Q: What does DFT-r2SCAN give for Ba7H12I2 (space group P-6)?
A: The Ba–H nearest-neighbor distance is 2.56 Å, the Ba–I nearest-neighbor distance is 3.53 Å and the H–I nearest-neighbor distance is 3.55 Å.

Q: What does r2SCAN+U give for IrV3O9 (space group C2/c)?
A: The average QTAIM charge of Ir is 1.87 e, the average QTAIM charge of V is 2.29 e and the average QTAIM charge of O is -0.97 e.

Task: estimate the DFT-r2SCAN result for PdV2O6 (space group C2/m).
Answer: average QTAIM charge of Pd 1.22 e, average QTAIM charge of V 2.30 e and average QTAIM charge of O -0.97 e

Q: What does DFT-r2SCAN give for Ru5PdAl6 (space group Immm)?
A: The average volume per atom is 13.3 Å³/atom.

Q: What does DFT-HSE06 give for Ca2IrO4 (space group Pbca)?
A: The calculated smallest valence-to-conduction band separation at the same k-point is 1.45 eV.

Q: What does DFT-r2SCAN give for half-Heusler MgCuBi (space group F-43m)?
A: The wavelength of the dip in reflectivity is 620 nm and the reflectance at the dip is 44 %.

Task: estimate the DFT-r2SCAN result for TeO3 (space group Pnna).
Answer: hydrostatic pressure coefficient of the energy gap 68.1 meV/GPa, calculated band gap volume deformation potential -5.23 eV, calculated dE_g^dir/d ln V -5.23 eV and bulk modulus (K) 76.9 GPa

Q: What does DFT-r2SCAN give for Sr2Zn5Al3 (space group P-4m2)?
A: The R(450 nm) is 59 %, the R(550 nm) is 57 %, the R(633 nm) is 62 % and the R(650 nm) is 63 %.

Task: estimate the DFT-r2SCAN result for YNiGaAl3 (space group Cmcm).
Answer: wavelength of the dip in reflectivity 420 nm and reflectance at the dip 55 %

Task: estimate the DFT-r2SCAN result for CsNaSiF6 (space group P312).
Answer: c-axis hole mass m_h,c 27 m0

Q: What does r2SCAN+rVV10 give for KNaZrS3 (space group C2/c)?
A: The average QTAIM charge of K is 0.85 e, the average QTAIM charge of Na is 0.86 e, the average QTAIM charge of Zr is 2.14 e and the average QTAIM charge of S is -1.28 e.

Task: estimate the r2SCAN+rVV10 result for SrCaSb2As2 (space group Pm).
Answer: C11 88.1 GPa, C12 38.6 GPa, C13 26.7 GPa, C22 92.1 GPa, C23 11.3 GPa and C33 71.2 GPa

Q: What does DFT-HSE06 give for CsCeAgSe3 (space group P21/m)?
A: The calculated energy band gap is 1.15 eV.

Q: What does r2SCAN+U+rVV10 give for K2CdNiCl6 (space group R-3m)?
A: The formation enthalpy is -1.59 eV atom⁻¹.

Task: estimate the DFT-r2SCAN result for Ti6Zn5In (space group Immm).
Answer: average volume per atom 16.0 Å³/atom

Task: estimate the DFT-r2SCAN result for ScAlB3 (space group Cmcm).
Answer: average volume per atom 9.9 Å³/atom